With rev-vdW-DF2, we obtain for TiSi₂O₆ in #5 (remark: doubtful) a mean electron effective mass of 7.86 m_e.
With GGA-PBE, we obtain for 2H-GaP a mean electron effective mass of 0.18 m_e. Measurements on GaP (F-43m) find an electron mass of 0.25 m_e (n-type, cyclotron mass, B along [100], pulsed-field cyclotron resonance).
Calculations on C₃Si₂ in #160 (under biaxial strain of +1% in the (0001) plane) with GFN1-xTB (tight binding) yield a mean electron effective mass of 0.62 m_e.
With GGA-PBEsol, we obtain for chalcopyrite ZnGeP2 in I-42d a mean electron effective mass of 0.35 m_e.
With mBJ, we obtain for moganite (SiO2) in C2/c a mean electron effective mass of 0.57 m_e. Experimentally, SiO2 (amorphous) has an electron mass of 0.5 m_e (film, tunnelling effective mass, thermally grown thin oxide, Fowler-Nordheim tunnelling).
With GGA-PBEsol, we obtain for SrCaSn₂O₆ in #225 (external pressure of 7.5 GPa) a mean electron effective mass of 0.24 m_e.
With r2SCAN meta-GGA, we obtain for delafossite YCuO₂ in #166 (external pressure of 1.5 GPa) a mean electron effective mass of 0.67 m_e.
Calculations on rock-salt RbF in Fm-3m (-2% biaxial strain in the (110) plane) with PBE+D4 yield a mean electron effective mass of 0.47 m_e.
Calculations on Al₂InN₃ in #164 with GGA-PBE yield a mean electron effective mass of 0.35 m_e.
With r2SCAN meta-GGA, we obtain for m-HfO₂ (+2.4% equibiaxial strain in (001), other strain components zero) a mean electron effective mass of 1.51 m_e.
With rev-vdW-DF2, we obtain for h-BN in #194 (+3% equibiaxial strain in (0001), other strain components zero) a mean electron effective mass of 0.51 m_e.
With DFT-LDA, we obtain for WMoSeTe3 in P3m1 (+1% biaxial strain in the (0001) plane) a mean electron effective mass of 0.80 m_e.
Calculations on AlBN₂ in #160 (under biaxial strain of -1% in the (0001) plane) with r2SCAN meta-GGA yield a mean electron effective mass of 0.42 m_e.
With GGA-PBEsol, we obtain for In₂GaAlO₆ in #187 a mean electron effective mass of 0.23 m_e.
Calculations on SrPbZrTiO6 in F-43m (+1.2% biaxial strain in the (001) plane) with GGA-PBE (remark: doubtful) yield a mean electron effective mass of 0.72 m_e.
Calculations on ordered Mg₀.₅Zn₀.₅O in #187 (under biaxial strain of -0.75% in the (101̄0) plane) with PBE+U yield a mean electron effective mass of 0.26 m_e.
Calculations on ordered Cd₀.₂₅Zn₀.₇₅Te in #160 with GGA-PBE yield a mean electron effective mass of 0.07 m_e.
With GGA-PBEsol, we obtain for CuCNO in #160 a mean electron effective mass of 0.63 m_e.
Calculations on Sr₂TiSnO₆ in #99 with TPSS yield a mean electron effective mass of 2.95 m_e.
Calculations on CaPbHf₂O₆ in #123 with GGA-PBEsol (remark: doubtful) yield a mean electron effective mass of 0.47 m_e.
With r2SCAN meta-GGA, we obtain for ordered CuI₀.₂₅Cl₀.₇₅ in #215 (-3% equibiaxial strain in (111), other strain components zero) a mean electron effective mass of 0.27 m_e.
With PBE+D3(BJ), we obtain for Bi₂Sc₂Se₃Te₃ in #8 a mean electron effective mass of 0.43 m_e.
Calculations on ScGa₂AlO₆ in #146 with GLLB-SC yield a mean electron effective mass of 0.42 m_e.
Calculations on Mg₃Al₂O₆ in #160 (under biaxial strain of -0.8% in the (0001) plane) with GGA-PBEsol yield a mean electron effective mass of 0.35 m_e.
With r2SCAN+D3(BJ), we obtain for GaB₇N₈ in #44 (external pressure of 1 GPa) a mean electron effective mass of 0.58 m_e.
Calculations on SnMgO₂ in #99 with PBE+D3(BJ) yield a mean electron effective mass of 0.50 m_e.
Calculations on Pb6SSe2Te3 in P3m1 with rev-vdW-DF2 yield a mean electron effective mass of 0.36 m_e.
Calculations on MgLaYO₄ in #107 (external pressure of 6 GPa) with GGA-PBEsol yield a mean electron effective mass of 0.52 m_e.
With DFT-LDA, we obtain for Pb₂SnGeF₈ in #99 (remark: doubtful) a mean electron effective mass of 1.14 m_e.
With non-SCC DFTB+LJ (tight binding), we obtain for rhombohedral MoS₂ (ε_[112̄0] = +1.6%, uniaxial) (remark: doubtful) a mean electron effective mass of 0.86 m_e. Experiment gives MoS2 (P63/mmc) an electron mass of 0.85 m_e (approximate, electron-doped surface layer, density of order 1e13 cm-2, ARPES).
With GGA-PBE, we obtain for Li₂TaNbO₆ in #146 (remark: doubtful) a mean electron effective mass of 1.26 m_e.
With AM05, we obtain for anatase TiO₂ (under biaxial strain of +1% in the (110) plane) a mean electron effective mass of 0.58 m_e. In the lab, unstrained TiO2 (anatase, I41/amd) shows an electron mass of 1 m_e (single crystal).